Q: What does PBEsol give for tetragonal Cs4Sr4AsPBi2 in I4mm?
A: The longitudinal sound velocity vl (polycrystalline) is 2.445 km/s, the vt (polycrystal) is 1.315 km/s and the elastic-constant Debye temperature TD is 124.4 K.